Simulation summary

Sr2N2Br (C2/c, #15) / r²SCAN shifted to the HSE06 gap / real refractive index (589 nm) 2.02
CaPdP2O7 (Imma), Cl on O's site, site 16j at 0.22 0.14 0.44 / r²SCAN with HSE06 band edges / acceptor ionization energy (-1/0) 1.60 eV / acceptor level (-1/0) below Ec 0.77 eV
Ca3Tb2PuN6 (C2/m) / r2SCAN (remark: 4f levels left out) / formation energy per atom including spin-orbit coupling -1.524 eV atom⁻¹
CuNiSeS (R3m, #160) / r²SCAN+SOC / MAE per unit volume 0.34 MJ/m³ / MCA energy 0.15 meV per magnetic atom
Ba2TmNbO6 (Fm-3m), W on Nb's site, in the growth that favours it most / r²SCAN with HSE06 band edges (remark: further charges may be stable) / formation energy at the VBM for charge state +1 -3.61 eV / formation energy at the VBM for charge state 0 -0.04 eV / formation energy at the VBM for charge state -1 4.57 eV
Eu2Os2Si2B (C2/m, #12), 189Os Mössbauer spectrum / r2SCAN / electric quadrupole interaction parameter eQV_zz for osmium 5.76 mm/s / Os-site Vzz 8.09 ×10²¹ V/m² / Os-site field-gradient asymmetry parameter 0.47
NZP-type CaTi4(PO4)6, for T = 300 K / r2SCAN / lattice contribution to the thermal conductivity 1.8 W/(m·K) / κ_lat without phonon-isotope scattering 1.8 W/(m·K) / lattice thermal conductivity κL for 100 nm grains 1.7 W/(m·K) / phonon thermal diffusivity Dph 0.87 mm²/s / heat-capacity-weighted phonon–phonon linewidth in per cent of frequency 3.1
La5Mn2B6 (R-3m, #166) / r2SCAN / Mn-site Vzz 4.18 ×10²¹ V/m² / Mn-site field-gradient asymmetry parameter 0.00 / unsigned quadrupole coupling constant (QCC) of Mn 33.4 MHz / highest NQR transition frequency for Mn 10.0 MHz / B-site Vzz 0.50 ×10²¹ V/m² / B-site field-gradient asymmetry parameter 0.12
NbC (100)/1L PbI2 contact / r²SCAN+rVV10 with HSE06 band edges (remark: this method failed a lab check: a barrier's change between two contacts, against spectra) / barrier height ΦBn -0.574 eV
MgIrGa5 (P4/mmm, #123) / r2SCAN / unsigned quadrupole coupling constant (QCC) of Ir 204 MHz / highest NQR transition frequency for Ir 102 MHz
BaZn3Sn4O12 (Im-3, #204), Sn vacancy / r²SCAN with HSE06 band edges / no. of unpaired e⁻ (charge +4) 2 / no. of unpaired e⁻ (charge +2) 2 / no. of unpaired e⁻ (charge +1) 1 / no. of unpaired e⁻ (charge 0) 0.00 / no. of unpaired e⁻ (charge -4) 0.00
rhombohedral LaAlO3, complex formed by a substitutional Hf impurity at the Al site and a substitutional Hf impurity at the Al site / r2SCAN / metastable double donor level (+1/+2) above Ev 4.35 eV
Ca4PdAu2 (R-3m, #166) / r2SCAN / unsigned quadrupole coupling constant (QCC) of Au 69.2 MHz / highest NQR transition frequency for Au 34.6 MHz
AgAu2Bi (P4/mmm), 197Au Mössbauer spectrum / r2SCAN / quadrupole splitting ΔEQ of Au -1.09 mm/s / Au-site Vzz -10.3 ×10²¹ V/m² / Au-site field-gradient asymmetry parameter 0.00
Cr2CoNi9 (P4/mmm, #123) / r²SCAN+SOC / MAE per unit volume -0.25 MJ/m³ / MCA energy -0.025 meV per magnetic atom
RbDyO2 (R-3m, #166), Dy vacancy / r²SCAN with HSE06 band edges / N_unpaired (excluding 4f, q = +3) 2